{"formula": "hexagonal Ba3Ca3SnBi2", "sg": "P-62m, No. 189", "case": "F(i) defect", "xc": "r2SCAN+rVV10", "interstitial fluorine binding energy [eV]": 6.10, "partial atomic volume of a single added F atom [Å^3]": 6.4, "difference in total cell magnetic moment (with minus without one interstitial F atom) [Bohr magnetons]": -0.99}